HSE06 gives La-site Co (Co_La) in A-type La2O3 (charge state +1, total spin 5/2, approximate point group C3v) a total cobalt spin population of 3.24 electrons, a total lanthanum spin population of 0.02 electrons and a total oxygen spin population of 1.75 electrons.